Crystal, Symmetry, Theory, Remark, B/G, Compressional wave velocity [km/s], Transverse wave speed cT [km/s], Mean sound velocity vm [km/s], θ_Debye [K], Minimum lattice thermal conductivity κ_min [W m-1 K-1]
Y2NiAl4Si2, I4/mmm, r2SCAN, "metallic, and in good metals electrons carry most of the heat", 1.41, 6.91, 4.17, 4.61, 525, 1.2
Pd6Cu5In, Cmmm, r2SCAN, "metallic, and in good metals electrons carry most of the heat", 3.18, 4.70, 2.21, 2.49, 309, 0.88
Cu₂Rb₃Cl₇, Ccce, r2SCAN+rVV10, -, 2.18, 3.31, 1.77, 1.98, 199, 0.44
CuPtZrSc, F4̄3m, r2SCAN, "metallic, and in good metals electrons carry most of the heat", 3.89, 4.45, 1.95, 2.20, 251, 0.68
Co₁₂Zr₂P₇, P6̄, r2SCAN, "metallic, and in good metals electrons carry most of the heat", 1.94, 7.14, 3.95, 4.40, 582, 1.7
Sc6P2N, P21/c, r2SCAN, "metallic, and in good metals electrons carry most of the heat", 1.50, 7.08, 4.21, 4.66, 528, 1.2
Sr2CaYS4, P2/m, r2SCAN, "metallic, and in good metals electrons carry most of the heat", 1.50, 5.79, 3.44, 3.81, 391, 0.84
InZn₄Cu₅, P4/mmm, r2SCAN, "metallic, and in good metals electrons carry most of the heat", 3.01, 4.55, 2.18, 2.46, 309, 0.89
Sn₂Rh₂Sc, Pmmn, r2SCAN, "metallic, and in good metals electrons carry most of the heat", 2.29, 4.94, 2.60, 2.90, 323, 0.79
BiLu₃O₃, C2/m, r2SCAN, -, 2.25, 4.12, 2.18, 2.43, 278, 0.70
NiMg₃, P4₂/mnm, r2SCAN, "metallic, and in good metals electrons carry most of the heat", 2.41, 5.55, 2.87, 3.21, 355, 0.86
TiNiZnO₄, Imma, r2SCAN+U, -, 2.61, 7.22, 3.64, 4.08, 553, 1.7
Bi₂PtNi, P3̄m1, r2SCAN, "metallic, and in good metals electrons carry most of the heat", 3.01, 3.45, 1.66, 1.86, 200, 0.49
Ta4Nb4W, I4/mmm, r2SCAN, "metallic, and in good metals electrons carry most of the heat", 3.62, 4.54, 2.04, 2.30, 263, 0.71
Rh₃DyB₂, P6/mmm, r2SCAN, "metallic, and in good metals electrons carry most of the heat", 1.99, 6.03, 3.30, 3.68, 466, 1.3
Al₂CuIr₂Ti₂Mg, P4̄m2, r2SCAN, "metallic, and in good metals electrons carry most of the heat", 2.41, 5.52, 2.85, 3.19, 390, 1.1
PdNi₂Fe₃, Cmmm, r2SCAN, "metallic, and in good metals electrons carry most of the heat", 2.43, 5.68, 2.93, 3.28, 426, 1.2
Mo₄Nb₃Ti, Pmmm, r2SCAN, "metallic, and in good metals electrons carry most of the heat", 3.90, 5.63, 2.46, 2.78, 325, 0.91
In₂NbHf, P4/mmm, r2SCAN, "metallic, and in good metals electrons carry most of the heat", 2.20, 4.36, 2.32, 2.59, 283, 0.67
C10H8CuN2O6V2, P-1, r2SCAN+rVV10, -, 2.09, 4.32, 2.33, 2.60, 356, 1.1
La2Pd4GaAl, P-3m1, r2SCAN, "metallic, and in good metals electrons carry most of the heat", 2.87, 4.08, 1.99, 2.24, 243, 0.60
Pt₃Ba₈Si₄₃, R32, r2SCAN, "metallic, and in good metals electrons carry most of the heat", 1.45, 6.17, 3.69, 4.09, 443, 1.0
SrZnCr(PO4)2, P-1, r2SCAN+U, -, 2.09, 5.87, 3.17, 3.54, 461, 1.3
Al₃Pd₂Sr, P6/mmm, r2SCAN, "metallic, and in good metals electrons carry most of the heat", 2.12, 5.33, 2.87, 3.20, 359, 0.87
In₅TlSe₇, P2₁/m, r2SCAN+rVV10, -, 1.94, 3.31, 1.83, 2.04, 205, 0.44
RuRhTe₄, P2₁/c, r2SCAN, "metallic, and in good metals electrons carry most of the heat", 1.61, 4.79, 2.79, 3.10, 327, 0.72
Y6NbO12, R-3, r2SCAN, -, 2.09, 7.08, 3.83, 4.27, 534, 1.4
Co₅Ba₂P₄, C2/m, r2SCAN, "metallic, and in good metals electrons carry most of the heat", 1.64, 5.10, 2.96, 3.28, 383, 0.94
rankinite (Ca₃Si₂O₇), -, r2SCAN, -, 1.93, 7.26, 4.02, 4.47, 561, 1.5
C₁₆H₁₂CoO₆, P2₁/c, r2SCAN+rVV10, -, 2.21, 5.09, 2.70, 3.02, 426, 1.3
NbLa₂O₅, I4/m, r2SCAN, -, 2.33, 5.81, 3.03, 3.39, 404, 1.1
Mo₃WSe₄S₄, P3m1, r2SCAN+rVV10, -, 1.43, 4.01, 2.41, 2.67, 296, 0.68